Simulation summary

Calculations on the recoil ejection of ZrF from the surface of fluorine-modified monoclinic ZrO2(-111) (formerly bare, O substituted by 2 F, 0.8 per nm²) (kick along the outward normal to the group ZrF as a whole with ligands that it shared with its neighbours, which has 5 Zr-O, 1 Zr-F and 1 F-Zr bonds to the surface and whose Zr lies 1.15 Å below the highest atom, 1.33 nm² cell at 0 K, one trajectory after a recoil of 21.11 eV, the departing fragment being the kicked atoms with any ligands that hung on them, less any that have broken away) with r2SCAN molecular dynamics (remark: may be off, as the trajectory didn't conserve energy well) yield a height of the departing fragment above its starting position at 8.81 fs of 0.53 Å, a height of the departing fragment above its starting position at 18.42 fs of 1.06 Å, a height of the departing fragment above its starting position at 29.01 fs of 1.58 Å, a height of the departing fragment above its starting position at 39.51 fs of 2.02 Å, a height of the departing fragment above its starting position at 55.5 fs of 2.54 Å and a height of the departing fragment above its starting position at 75.87 fs of 3.00 Å.
Calculations on the recoil ejection of CuH from the surface of initially bare Cu(111), then modified (added H: 6.1 per nm²) (kick along the outward normal to the group CuH as a whole with ligands that it shared with its neighbours, which has 9 Cu-Cu, 1 Cu-H and 2 H-Cu bonds to the surface and whose Cu lies 0.94 Å below the highest atom, 0.66 nm² cell at 0 K, one trajectory after a recoil of 5.365 eV, the departing fragment being the kicked atoms with any ligands that hung on them, less any that have broken away) with r2SCAN molecular dynamics yield a height of the departing fragment above its starting position at 134.82 fs of 3.53 Å and a height of the departing fragment above its starting position at 178.82 fs of 4.00 Å.
Calculations on the recoil ejection of HfCl from the surface of hydroxylated monoclinic HfO2(-111) (2.3 terminal and 2.3 bridging OH per nm²) with 0.8 HCl per nm² added (kick along the outward normal to the group HfCl as a whole, which has 6 Hf-O bonds to the surface and whose Hf lies 2.41 Å below the highest atom, 1.31 nm² cell at 0 K, one trajectory after a recoil of 14.87 eV, the departing fragment being the kicked atoms with any ligands that hung on them, less any that have broken away) with r2SCAN molecular dynamics (remark: may be off, as the trajectory didn't conserve energy well) yield a height of the departing fragment above its starting position at 176.8 fs of 3.51 Å, a height of the departing fragment above its starting position at 229.3 fs of 4.00 Å, a height of the departing fragment above its starting position at 289.3 fs of 4.50 Å and a height of the departing fragment above its starting position at 361.3 fs of 5.01 Å.